First-principles data

Calculations on Hg3W2O9 in P21/m with HSE06 yield a calculated band gap of 3.52 eV.

Calculations on the (10-14) surface of LaNi3Ge2 in P63/mmc (no spin) with r2SCAN yield a surface energy of 1.43 J/m².

With r2SCAN, we obtain for the (103) facet of Al2 Ir3 Ti1 in P4/mmm, no. 123 a surface energy of 2.07 J/m².

Calculations on Ca1 Ge16 O48 Sr15 in Fm$\bar{3}$m, no. 225 with r2SCANh yield an energy of formation of -2.45 eV per atom.